Simulation summary

r²SCAN gives a (010) slab of Nb$_{3}$Pd (Cmmm) (thickness t = 8.7 Å) an average nearest-neighbor distance ⟨d$_{NN}$⟩ of 2.737 Å, a slab thickness between the outermost nuclei of 6.611 Å and a shortest interatomic distance of 2.724 Å.
r²SCAN gives a (001) slab of ScTi$_{3}$ (Pmmn) (thickness t = 10.4 Å) an average nearest-neighbor distance ⟨d$_{NN}$⟩ of 2.829 Å, a slab thickness between the outermost nuclei of 9.151 Å and a shortest interatomic distance of 2.763 Å.